First-principles data

1. α-beryllium chloride, +3.6% equibiaxial strain in (001): r2SCAN+D3(BJ) computed band gap 7.23 eV
2. WVO4 (P21/c), -0.8% equibiaxial strain in (010): PET-OMat-S (machine-learned potential) volume 11.5 Å³ per atom
3. half-Heusler YPdBi (F-43m): vdW-DF2 (remark: without LO-TO splitting) top optical phonon 134 cm⁻¹
4. InGa2Bi3 (I-4m2): WC computed band gap 0.00 eV